According to HSE06+D3(BJ), a neutral vanadium-site vacancy (v_{V}) in trigonal vanadium trichloride (P3̄1m) (supercell size: 24 atoms, chemical potential limit: V-rich) (remark: doubtful: it includes the strain energy of another functional's geometry) has an energy of formation of 7.39 eV. At the DFT-r2SCAN level, a neutral iridium-site vacancy (V_{Ir}) (site 1 of 3) in tetragonal Ir₅GaAl₄ (P4/mmm) (40-atom supercell, elemental reference states) shows an energy of formation of 1.46 eV. According to TPSS, a neutral Y-on-Al antisite (9-fold site) in Y3PdAl5 (P31m) (27-atom cell, from the pure elements) (remark: doubtful: it includes the strain energy of another functional's geometry) has an energy of formation of 2.97 eV. At the DFT-HSE06 level, a neutral zirconium-site vacancy (V_{Zr}) in tetragonal ZrIn₃ (I4/mmm) (supercell size: 36 atoms, chemical potential limit: In-rich) (remark: doubtful: it includes the strain energy of another functional's geometry) shows an energy of formation of 0.54 eV. According to DFT-r2SCAN, a neutral selenium-on-sulfur antisite (Se_{S}) (site 1 of 5) in rhombohedral Hg₂Zn₆S₅Se₃ (R3m) (48-atom supercell, elemental reference states) has an energy of formation of 0.05 eV. According to DFT-r2SCAN, a neutral S-on-Te antisite (next to 2 Mo and 1 W) in a sheet of WMoS2Te2 (36-atom cell, from the pure elements) has an energy of formation of -1.48 eV. According to vdW-DF3-opt2, a neutral tantalum-site vacancy (V_{Ta}) in hexagonal LaTa₆Sn₆ (P6/mmm) (26-atom supercell, elemental reference states) (remark: doubtful: it includes the strain energy of another functional's geometry) has an energy of formation of 2.02 eV. According to GAM, a neutral indium-site vacancy (V_{In}) (next to 4 As) in monoclinic In₂Ga₄As₅Sb (Pm) (24-atom supercell, elemental reference states) (remark: doubtful) has an energy of formation of 2.45 eV. According to PET-OMat-S (machine-learned potential), a neutral antimony-site vacancy (V_{Sb}) in cubic nickel diantimonide (Pa3̄) (supercell size: 24 atoms, chemical potential limit: Ni-rich) has an energy of formation of 1.55 eV. According to DFT-HSE06, a neutral molybdenum-on-tungsten antisite (Mo_{W}) (site 2 of 3) in orthorhombic TaW₅Mo₆ (Immm) (24-atom supercell, elemental reference states) (remark: doubtful: it includes the strain energy of another functional's geometry) has an energy of formation of 0.04 eV. At the vdW-DF3-opt2 level, a neutral cesium-site vacancy (V_{Cs}) in tetragonal CsRbMg₂Sb₂ (P4mm) (24-atom supercell, elemental reference states) shows an energy of formation of 1.94 eV. At the DFT-HSE06 level, a neutral Al vacancy in TiAuAl2 (P4/mmm) (32-atom cell, from the pure elements) (remark: doubtful: it includes the strain energy of another functional's geometry) shows an energy of formation of 2.27 eV. At the DFT-PBEsol level, a neutral Ti vacancy in Ti2Mo8Ge3Si3 (P1) (32-atom cell, from the pure elements) (remark: doubtful: it relaxed to a cell whose proportions differ from the given one's by over 8%) shows an energy of formation of 2.47 eV. At the BEEF-vdW level, a neutral nickel-on-silicon antisite (Ni_{Si}) in hexagonal ScNi₂Si (P6₃/mmc) (32-atom supercell, elemental reference states) (remark: doubtful: it includes the strain energy of another functional's geometry) shows an energy of formation of 2.00 eV. At the DFT-HSE06 level, neutral interstitial oxygen (Oᵢ) in rhombohedral Pt₄CuAl₇ (R3m) (48-atom supercell, elemental reference states) (remark: doubtful: it includes the strain energy of another functional's geometry) shows an energy of formation of -1.39 eV. At the DFT-HSE06 level, a neutral iridium-site vacancy (V_{Ir}) in tetragonal SrIr₂Si₂ (I4/mmm) (25-atom supercell, elemental reference states) (remark: doubtful: it includes the strain energy of another functional's geometry) shows an energy of formation of 2.80 eV. According to DFT-HSE06, a neutral O interstitial in Mg2YAg (Cmcm) (32-atom cell, from the pure elements) (remark: doubtful: it includes the strain energy of another functional's geometry) has an energy of formation of -4.84 eV. According to r²SCAN+rVV10, a neutral magnesium-site vacancy (v_{Mg}) in tetragonal MgVCo₂ (P4/mmm) (32-atom supercell, elemental reference states) (remark: doubtful: it includes the strain energy of another functional's geometry) has an energy of formation of 2.84 eV. According to SevenNet-l3i5 (machine-learned potential), neutral interstitial oxygen (Oᵢ) in tetragonal Ti₂SiAs₃ (P4̄m2) (24-atom supercell, elemental reference states) has an energy of formation of -1.85 eV. At the DFT-r2SCAN level, a neutral Al-on-Ga antisite in CrGaAl2 (I4/mmm) (32-atom cell, from the pure elements) shows an energy of formation of -0.16 eV. At the GAM level, a neutral strontium-on-palladium antisite (Sr_{Pd}) (7-fold site) in monoclinic Sr₃Pd₈Au (C2/m) (36-atom supercell, elemental reference states) (remark: doubtful: it includes the strain energy of another functional's geometry) shows an energy of formation of 1.85 eV. According to DFT-HSE06, neutral interstitial lithium (Liᵢ) in monoclinic Tl₂PbZrS₄ (C2/c) (32-atom supercell, elemental reference states) (remark: doubtful: it includes the strain energy of another functional's geometry) has an energy of formation of 0.22 eV. At the DFT-HSE06 level, a neutral indium-site vacancy (V_{In}) (next to 10 In and 2 Mg) in cubic MgIn₇ (Fm3̄m) (supercell size: 32 atoms, chemical potential limit: Mg-rich) (remark: doubtful: it includes the strain energy of another functional's geometry) shows an energy of formation of 0.15 eV. At the DFT-HSE06 level, a neutral tin-site vacancy (V_{Sn}) (site 4 of 4) in monoclinic Sn₂Ge₃ (Cm) (supercell size: 30 atoms, chemical potential limit: Sn-rich) (remark: doubtful: it includes the strain energy of another functional's geometry) shows an energy of formation of 3.14 eV. According to DFT-PBEsol, a neutral silver interstitial (Agᵢ) in tetragonal Au₁₂Ag₃Cu (P4/mmm) (32-atom supercell, elemental reference states) has an energy of formation of 3.52 eV. At the DFT-HSE06 level, neutral interstitial hydrogen (Hᵢ) in orthorhombic BaUSi₂O₈ (Cmcm) (24-atom supercell, elemental reference states) (remark: doubtful: it includes the strain energy of another functional's geometry) shows an energy of formation of 2.62 eV. At the DFT-PBEsol level, a neutral niobium-site vacancy (V_{Nb}) in tetragonal TiNbCo₅Al (P4/mmm) (32-atom supercell, elemental reference states) shows an energy of formation of 4.29 eV. At the SevenNet-0 (machine-learned potential) level, a neutral calcium-site vacancy (V_{Ca}) in hexagonal CaNi₃Al₂ (P6/mmm) (36-atom supercell, elemental reference states) shows an energy of formation of 1.90 eV. According to MACE-MPA-0 (machine-learned potential), a neutral palladium-on-silver antisite (Pd_{Ag}) in tetragonal FePd₉Ag₂ (P4/mmm) (24-atom supercell, elemental reference states) has an energy of formation of -0.02 eV. According to r²SCAN+SOC, a neutral Ti-on-Al antisite (next to 4 Al, 4 Nb and 4 Ti) in Ti2NbRuAl4 (Pmmm) (32-atom cell, from the pure elements) has an energy of formation of 0.67 eV. At the r²SCAN+SOC level, a neutral germanium-site vacancy (V_{Ge}) in tetragonal Sr₂SnGe₂ (P4/mbm) (30-atom supercell, elemental reference states) (remark: doubtful: it includes the strain energy of another functional's geometry) shows an energy of formation of 0.61 eV. According to DFT-HSE06, a neutral iodine-site vacancy (V_{I}) (site 1 of 4) in monoclinic Li₂MnI₅ (Cm) (32-atom supercell, elemental reference states) (remark: doubtful: it includes the strain energy of another functional's geometry) has an energy of formation of 0.16 eV.